formula; symmetry; theory; result
Ra2MnNbO6; I4/mmm; r2SCAN+U; "energy above the convex hull 29 meV per atom; theoretical density 8.17 g/cm^3; E_form (SOC) -2.901 eV/atom"
C16H10O5; Pc; r2SCAN+rVV10 shifted to the HSE06 gap; "n(589 nm) for E ⊥ bc 1.67; refractive index along the c axis at 589 nm 1.89; refractive index along the b axis at 589 nm 1.92"
Y6FeAl2; P-62m; r²SCAN; "local magnetic moment on Fe -2.60 μB; local magnetic moment on Al -0.05 μB"
Ba3CdTa2O9; P-3m1; r2SCAN shifted to the HSE06 gap; "ordinary refractive index at 589 nm 2.08; refractive index along the c axis at 589 nm 2.07"
ZrCuAuAl; P63mc; r²SCAN; formation enthalpy -0.51 eV/atom
Sr2IrPtSn4; Amm2; r²SCAN; "second-order elastic constant C11 106 GPa; second-order elastic constant C12 79.1 GPa; second-order elastic constant C13 34.0 GPa; second-order elastic constant C22 134 GPa; second-order elastic constant C23 39.6 GPa; second-order elastic constant C33 76.5 GPa"
PtSnF6; C2/m; r2SCAN+rVV10; "average partial charge on platinum by Bader partitioning 1.21 e; average partial charge on tin by Bader partitioning 2.83 e; average partial charge on fluorine by Bader partitioning -0.67 e"
YSbO4; I41/a; r²SCAN; "Y 4d electron count per atom (filled states) 1.1; Y 4d-band center vs. VBM (occupied states) -2.54 eV; Sb 5s electron count per atom (filled states) 0.7; Sb 5s-band center vs. VBM (occupied states) -7.11 eV; Sb 5p electron count per atom (filled states) 1.1; Sb 5p-band center vs. VBM (occupied states) -3.90 eV"